## hexagonal gallium nitride, Ca_Ga–As_N center, charge +2, spin 1/2, about C1 symmetry, nucleus: N with 3 Ga at 1.89 to 1.94 Å and 1 Ca at 2.17 Å, 3.13 Å from the atom with the most spin
r2SCAN on HSE06 geometries results
¹⁴N quadrupole coupling constant e²qQ/h: -2.35 MHz
spin density integrated over the atom's Voronoi cell: 0.092 electrons

## w-aluminum nitride, Li_Al–Hf_Al center, charge 0, spin 1/2, about C1 symmetry, nucleus: N with 4 Al at 1.88 to 1.90 Å, 2.91 Å from the atom with the most spin
PBEsol on HSE06 geometries results
remark: the sign means little, as η is near 1
¹⁴N quadrupole coupling constant e²qQ/h: 0.15 MHz